{"formula": "α-aluminum(III) oxide", "sg": "R-3c", "case": "Ga_Al-C_Al, global-minimum configuration found for each charge state", "xc": "HSE06 hybrid DFT", "remark": "the supercell may bias an open shell's anisotropy; not checked against measurements", "Fermi level above E_V at which the stable charge state changes between +2 and +1, for a hydrostatic volume change of -1.5% [eV]": 0.618, "Fermi level above E_V at which the stable charge state changes between +2 and +1, for a hydrostatic volume change of +1.5% [eV]": 0.685, "(+2/+1) charge transition level above the VBM at -2% biaxial strain in the (001) plane [eV]": 0.525, "(+2/+1) charge transition level above the VBM at +2% biaxial strain in the (001) plane [eV]": 0.591, "(+2/+1) charge transition level above the VBM at -1% strain under uniaxial stress along [100], most favorable defect orientation [eV]": 0.632, "(+2/+1) charge transition level above the VBM at +1% strain under uniaxial stress along [100], most favorable defect orientation [eV]": 0.650}
{"formula": "zinc-blende indium monophosphide", "case": "C_P-C_P, global-minimum configuration found for each charge state", "xc": "HSE06 hybrid DFT", "remark": "the pair may not be bound", "Fermi level above E_V at which the stable charge state changes between +2 and -2, for a hydrostatic volume change of -1.5% [eV]": 0.731, "Fermi level above E_V at which the stable charge state changes between +2 and -2, for a hydrostatic volume change of +1.5% [eV]": 0.860, "charge transition level ε(+2/-2) relative to the VBM at -2% biaxial strain in the (001) plane, most favorable defect orientation [eV]": 0.652, "charge transition level ε(+2/-2) relative to the VBM at +2% biaxial strain in the (001) plane, most favorable defect orientation [eV]": 0.760, "(+2/-2) charge transition level above the VBM at -1% strain under uniaxial stress along [110], most favorable defect orientation [eV]": 0.725, "(+2/-2) charge transition level above the VBM at +1% strain under uniaxial stress along [110], most favorable defect orientation [eV]": 0.787}
{"formula": "rhombohedral lanthanum aluminium oxide", "sg": "R-3c", "case": "Sr_La-Sr_La, global-minimum configuration found for each charge state", "xc": "HSE06 hybrid DFT", "remark": "rough, as the host's stress is far from linear; the pair may not be bound; depends on the cell's size; not checked against measurements", "Fermi level above E_V at which the stable charge state changes between 0 and -2, for a hydrostatic volume change of -1.5% [eV]": 0.352, "Fermi level above E_V at which the stable charge state changes between 0 and -2, for a hydrostatic volume change of +1.5% [eV]": 0.438, "(0/-2) charge transition level above the VBM at -1% strain under uniaxial stress along [100], most favorable defect orientation [eV]": 0.304, "(0/-2) charge transition level above the VBM at +1% strain under uniaxial stress along [100], most favorable defect orientation [eV]": 0.382}
{"formula": "4H-carborundum", "case": "Sc_Si-F_C, global-minimum configuration found for each charge state", "xc": "HSE06 hybrid DFT", "remark": "not checked against measurements", "Fermi level above E_V at which the stable charge state changes between +2 and +1, for a hydrostatic volume change of -1.5% [eV]": 1.465, "Fermi level above E_V at which the stable charge state changes between +2 and +1, for a hydrostatic volume change of +1.5% [eV]": 1.451, "(+2/+1) charge transition level above the VBM at +2% biaxial strain in the (001) plane [eV]": 1.445, "(+2/+1) charge transition level above the VBM at -1% strain under uniaxial stress along [100], most favorable defect orientation [eV]": 1.360, "(+2/+1) charge transition level above the VBM at +1% strain under uniaxial stress along [100], most favorable defect orientation [eV]": 1.427}
{"formula": "monoclinic hafnium(IV) oxide", "sg": "P2_1/c", "case": "Si_Hf-Si_Hf, global-minimum configuration found for each charge state", "xc": "HSE06 hybrid DFT", "remark": "the supercell may bias an open shell's anisotropy; not checked against measurements", "Fermi level above E_V at which the stable charge state changes between +1 and 0, for a hydrostatic volume change of -1.5% [eV]": 0.894, "Fermi level above E_V at which the stable charge state changes between +1 and 0, for a hydrostatic volume change of +1.5% [eV]": 0.943, "(+1/0) charge transition level above the VBM at +2% biaxial strain in the (001) plane [eV]": 1.012, "thermodynamic transition level ε(+1/0) relative to the valence band maximum, uniaxial stress along [100] giving -1% strain [eV]": 0.927, "thermodynamic transition level ε(+1/0) relative to the valence band maximum, uniaxial stress along [100] giving +1% strain [eV]": 0.884}
{"formula": "zinc-blende gallium monophosphide", "case": "V_Ga-S_P, global-minimum configuration found for each charge state", "xc": "HSE06 hybrid DFT", "remark": "not checked against measurements", "Fermi level above E_V at which the stable charge state changes between -1 and -2, for a hydrostatic volume change of -1.5% [eV]": 0.839, "Fermi level above E_V at which the stable charge state changes between -1 and -2, for a hydrostatic volume change of +1.5% [eV]": 0.873, "charge transition level ε(-1/-2) relative to the VBM at +2% biaxial strain in the (001) plane, most favorable defect orientation [eV]": 0.783, "(-1/-2) charge transition level above the VBM at -1% strain under uniaxial stress along [110], most favorable defect orientation [eV]": 0.825, "(-1/-2) charge transition level above the VBM at +1% strain under uniaxial stress along [110], most favorable defect orientation [eV]": 0.843}
{"formula": "wurtzite aluminium nitride", "sg": "P6_3mc", "case": "S_N-Li_Al, global-minimum configuration found for each charge state", "xc": "HSE06 hybrid DFT", "remark": "its two charges lie on unlike sites or axes; not checked against measurements", "Fermi level above E_V at which the stable charge state changes between +1 and 0, for a hydrostatic volume change of -1.5% [eV]": 0.826, "Fermi level above E_V at which the stable charge state changes between +1 and 0, for a hydrostatic volume change of +1.5% [eV]": 0.838, "(+1/0) charge transition level above the VBM at -2% biaxial strain in the (001) plane [eV]": 0.984, "(+1/0) charge transition level above the VBM at +2% biaxial strain in the (001) plane [eV]": 0.718, "(+1/0) charge transition level above the VBM at -1% strain under uniaxial stress along [100], most favorable defect orientation [eV]": 0.870, "(+1/0) charge transition level above the VBM at +1% strain under uniaxial stress along [100], most favorable defect orientation [eV]": 0.806}
{"formula": "bixbyite diindium trioxide", "case": "F_i-Zn_In, global-minimum configuration found for each charge state", "xc": "HSE06 hybrid DFT", "remark": "the pair may not be bound; the supercell may bias an open shell's anisotropy; not checked against measurements", "Fermi level above E_V at which the stable charge state changes between -1 and -2, for a hydrostatic volume change of -1.5% [eV]": 1.697, "Fermi level above E_V at which the stable charge state changes between -1 and -2, for a hydrostatic volume change of +1.5% [eV]": 1.692, "charge transition level ε(-1/-2) relative to the VBM at -2% biaxial strain in the (001) plane, most favorable defect orientation [eV]": 1.718, "charge transition level ε(-1/-2) relative to the VBM at +2% biaxial strain in the (001) plane, most favorable defect orientation [eV]": 1.691, "(-1/-2) charge transition level above the VBM at -1% strain under uniaxial stress along [110], most favorable defect orientation [eV]": 1.706, "(-1/-2) charge transition level above the VBM at +1% strain under uniaxial stress along [110], most favorable defect orientation [eV]": 1.722}